Calculated properties

Si in Fd-3m, ordered alloy with tellurium at a site fraction x = 1/16 on the silicon sublattice, neutral Si15Te supercell, space group F-43m, (111)[11-2] shear, all other stress components relaxed; HSE06 on r²SCAN geometries (remark: not checked against measurements; a rough estimate, from a coarse k-mesh; another distortion may set in much earlier; the functionals may not fail in the same way; earlier instabilities weren't tested); τ_ideal (est. at r2SCAN γ_peak) 8.03 GPa
AlN in P6_3mc, ordered alloy with arsenic at a site fraction x = 1/8 on the nitrogen sublattice, wurtzite phase, neutral Al8N7As cell with P3m1 symmetry, sheared on the (10-10) plane in the [-12-10] direction, all other stresses relaxed to zero; HSE06 on r²SCAN geometries (remark: not checked against measurements; earlier instabilities weren't tested); τ_ideal (est. at r2SCAN γ_peak) 12.9 GPa